Calculations on perovskite GdMnO3 with DFT (PBE) yield a density of 7.31 g/cm^3 and an E_coh per atom of 5.99 eV per atom.
Calculations on (CNCl)2(C2Cl4) [No. 2] with r2SCAN+rVV10 yield a density of 1.79 g/cm^3, a ΔE vs. competing phases of 310 meV atom⁻¹ and an E_coh per atom of 3.92 eV per atom.
Calculations on LuCrSe3 [No. 62] with r2SCAN+rVV10 yield a density of 7.29 g/cm^3, a ΔE vs. competing phases of 50 meV atom⁻¹ and an E_coh per atom of 4.70 eV per atom.
Calculations on BaBi2Sb [No. 152] with optB86b-vdW yield a density of 8.68 g/cm^3, a ΔE vs. competing phases of 37 meV atom⁻¹ and a total density of states (TDOS) at EF of 0.59 per eV per atom.
With DFT (r2SCAN), we obtain for LiAgC2 [No. 187] a density of 3.52 g/cm^3, a ΔE vs. competing phases of 428 meV atom⁻¹ and an E_coh per atom of 4.58 eV per atom.
Calculations on BaCa2N2 [No. 164] with DFT (r2SCAN) yield a density of 4.08 g/cm^3, a ΔE vs. competing phases of 73 meV atom⁻¹ and an E_coh per atom of 3.92 eV per atom.
Calculations on CsInP2O7 [No. 149] with DFT (r2SCAN) yield a density of 4.27 g/cm^3, a ΔE vs. competing phases of 98 meV atom⁻¹ and an E_coh per atom of 5.00 eV per atom.
With DFT (r2SCAN), we obtain for Li3PrBi2 [No. 164] a density of 6.69 g/cm^3, a ΔE vs. competing phases of -25 meV atom⁻¹ and a total density of states (TDOS) at EF of 0.02 per eV per atom.
Calculations on LiFeF5 [No. 15] with r2SCAN+U yield a density of 3.23 g/cm^3 and a ΔE vs. competing phases of 12 meV atom⁻¹.
With DFT (PBE), we obtain for CrIr3 [P63/mmc] a density of 18.90 g/cm^3, a ΔE vs. competing phases of -110 meV atom⁻¹, an E_coh per atom of 6.76 eV per atom and a total density of states (TDOS) at EF of 0.77 per eV per atom.
Calculations on BaInSe2Cl [Pmc21] with r2SCAN+rVV10 yield a density of 4.95 g/cm^3, a ΔE vs. competing phases of 39 meV atom⁻¹ and an E_coh per atom of 4.06 eV per atom.
With r2SCAN+rVV10, we obtain for Sn3Br2Cl4 [No. 38] a density of 4.36 g/cm^3, a ΔE vs. competing phases of 36 meV atom⁻¹ and an E_coh per atom of 3.10 eV per atom.